First-principles data

According to PET-OMat-S (machine-learned potential), the (100) surface of PdNiAlBi (Pmn21) (8.3 Å film) has a surface energy per unit area of 0.95 J m⁻².